First-principles data

According to DFT-PBEsol, W$_{5}$Ge$_{3}$ [I4/mcm, no. 140] (shear strain of +4.5% between the [100] and [001] directions) has a D(E) averaged from about 0.4 eV below to about 0.4 eV above E$_{F}$ of 0.610 states/eV per atom, a strain energy E$_{s}$ of 7.499 meV/atom and a shearing stress of 3.546 GPa.
At the vdW-DF-C09 level, LuSe$_{5}$ [Cmcm, no. 63] (under an applied pressure of 4.5 GPa) shows a D(E) averaged from about 0.4 eV below to about 0.4 eV above E$_{F}$ of 0.428 states/eV per atom.
At the DFT-HSE06 level, Pt$_{2}$La$_{8}$Se$_{2}$TeS$_{3}$ [C2/m, no. 12] ((100) biaxial strain, ε$_{∥}$ = -2.25%, ε$_{⊥}$ = 0) shows a D(E) averaged from about 0.4 eV below to about 0.4 eV above E$_{F}$ of 0.455 states/eV per atom, a strain energy E$_{s}$ of 18.07 meV/atom and a direction-averaged in-plane stress σ$_{ip}$ (positive for tension) of -4.973 GPa.
According to DFT-r2SCAN, ordered Ta$_{2.5}$Nb$_{0.5}$S$_{4}$ [Pm, no. 6] (under an applied pressure of 1.5 GPa) has a D(E) averaged from about 0.4 eV below to about 0.4 eV above E$_{F}$ of 0.373 states/eV per atom.